According to r2SCAN meta-GGA, Ca6Al2NF in Fm-3m has an interband ε2 (3 eV) of 15 and an interband ε2 (5 eV) of 4.6. According to r2SCAN meta-GGA, Sc4TiAu5 in P4/mmm has an interband ε2 (0.5 eV) of 64, an interband ε2 (0.75 eV) of 25, an interband ε2 (1 eV) of 14, an interband ε2 (1.25 eV) of 10, an interband ε2 (1.5 eV) of 9.0 and an interband ε2 (2 eV) of 6.1.